DFT results

Task: estimate the rMS-RPBEl result for Co8NiAg in P3m1, No. 156.
Answer: net moment 1.46 μB per atom

Q: What does DFT (r2SCAN) give for Fe3GaCd2 in P4/mmm, No. 123 (lattice parameters set to Fe3GaAl2 values) (remark: doubtful: it relaxed to a cell whose proportions differ from the given one's by over 8%)?
A: The net moment is 1.13 μB per atom.

Q: What does hybrid DFT (HSE06) give for CaInVF6 in P312, No. 149 (+2% strain along the [0001] axis, no transverse cell relaxation)?
A: The net moment is 0.22 μB per atom.

Q: What does hybrid DFT (HSE06) give for rock salt cobaltous oxide in Fm-3m, No. 225 (remark: not the ground state; doubtful: the run may have ended in a false, metastable or unconverged electronic or spin state)?
A: The net moment is 1.49 μB per atom.

Task: estimate the DFT-PBEsol result for CrSO6 in P4/mmm, No. 123.
Answer: net moment 0.16 μB per atom

Task: estimate the DFT-PBEsol result for Mn4GaAl3 in Pmmm, No. 47 (opposite spins on successive (100) layers).
Answer: net moment 0.00 μB per atom

Task: estimate the DFT (r2SCAN) result for Mn4SnSb3 in P-6m2 (spins up-up-down).
Answer: net moment 0.68 μB per atom

Q: What does DFT-PBEsol give for Fe2Pt2PdNi2 in C2/m, No. 12 (uniaxial strain ∥ [001]: -0.5%)?
A: The net moment is 1.15 μB per atom.

Task: estimate the DFT-PBEsol result for MnFe2Ni in P4/mmm, No. 123 (-1.6% equibiaxial strain in (001)) (remark: doubtful).
Answer: net moment 0.66 μB per atom

Q: What does vdW-DF-cx give for manganese disulphide (MnS2) in P-3m1, No. 164?
A: The net moment is 0.93 μB per atom.

Q: What does DFT-PBEsol give for Ni5Au in P4/mmm, No. 123?
A: The net moment is 0.46 μB per atom.

Task: estimate the sX-LDA result for CrP2Se6 in R3, No. 146.
Answer: net moment 0.22 μB per atom

Q: What does optB86b-vdW give for Rh2CoAl2 in I4/mmm, No. 139?
A: The net moment is 0.46 μB per atom.

Task: estimate the hybrid DFT (HSE06) result for RbCoCrF6 in P312.
Answer: net moment 0.67 μB per atom

Q: What does SCAN+rVV10 give for VPt3Se6Te2 in P3m1, No. 156?
A: The net moment is 0.13 μB per atom.

Task: estimate the AM05 result for Co2IrNi3Ga2 in P-4m2, No. 115 (-0.75% equibiaxial strain in (001)).
Answer: net moment 0.53 μB per atom

Q: What does DFT-PBEsol give for MnPd4Ag in P-1, No. 2?
A: The net moment is 0.00 μB per atom.

Task: estimate the DFT (r2SCAN) result for manganic fluoride (MnF3) in C2/c, No. 15 (all spins aligned parallel).
Answer: net moment 1.00 μB per atom

Q: What does hybrid DFT (HSE06) give for U2BiN2 in I4/mmm, No. 139?
A: The net moment is 0.70 μB per atom.

Task: estimate the PBEsol+SOC result for TiMnCoGa in F-43m, No. 216 (-2.4% equibiaxial strain in (001)).
Answer: net moment 0.23 μB per atom

Q: What does BEEF-vdW give for Er2SbSe in R-3m, No. 166?
A: The net moment is 1.24 μB per atom.

Q: What does DFT-PBEsol give for HfRuNi4 in F-43m, No. 216?
A: The net moment is 0.34 μB per atom.

Task: estimate the mBEEF result for UFeAl in P-62m, No. 189 (remark: doubtful).
Answer: net moment 0.29 μB per atom

Task: estimate the TM result for SmAuO3 in Pm-3m.
Answer: net moment 1.09 μB per atom